Sc3IrZn2 [I4/mmm]; r²SCAN; electronic density of states near the Fermi level (within about 0.4 eV) 0.533 states/eV per atom
Sc₃TiO₂ [P6₃/mmc, No. 194], under 6 GPa; vdW-DF2; electronic density of states near the Fermi level (within about 0.4 eV) 0.718 states/eV per atom
Zr₂Pt₂Se₅Te₃ [P3m1, No. 156], biaxially strained by -1.2% in the (0001) plane; HSE06+D3(BJ); electronic density of states near the Fermi level (within about 0.4 eV) 0.187 states/eV per atom
Ag₃AlB₈ [P6/mmm, No. 191]; r²SCAN; electronic density of states near the Fermi level (within about 0.4 eV) 0.215 states/eV per atom
FeCo₃Si₂ [Cm, No. 8], Cm ordering, 38% unlike pairs; HSE; electronic density of states near the Fermi level (within about 0.4 eV) 0.153 states/eV per atom; near-E_F spin polarization 55.29 %; max. atomic spin moment m_s 3.165 μ_B
Sn₇Ge₅Pb₂ [Cm, No. 8]; N12; electronic density of states near the Fermi level (within about 0.4 eV) 0.131 states/eV per atom
Sc₅GeSeS₄ [C2/m, No. 12], +3.6% (010) biaxial strain, out-of-plane dimension fixed; r2SCAN+SOC; electronic density of states near the Fermi level (within about 0.4 eV) 0.252 states/eV per atom
Cd₂Y₄Au₄ZnAgIn₆ [Imm2, No. 44]; GGA-PBEsol; electronic density of states near the Fermi level (within about 0.4 eV) 0.332 states/eV per atom
CuInSe₂ [Cmmm, No. 65], P2/m ordering, 67% unlike pairs; HSE; electronic density of states near the Fermi level (within about 0.4 eV) 0.314 states/eV per atom
BaPb₃ [R3̄m, No. 166], biaxially strained by -1.6% in the (0001) plane; r²SCAN; electronic density of states near the Fermi level (within about 0.4 eV) 0.465 states/eV per atom; ΔE vs. the undeformed cell 4.078 meV atom⁻¹; direction-averaged in-plane stress σ_ip (positive for tension) -1.093 GPa
In₆N₃P₂As [Pmm2, No. 25]; vdW-DF-C09; electronic density of states near the Fermi level (within about 0.4 eV) 0.210 states/eV per atom
VRu₂Ga [Fm3̄m, No. 225]; GGA-PBEsol; electronic density of states near the Fermi level (within about 0.4 eV) 0.339 states/eV per atom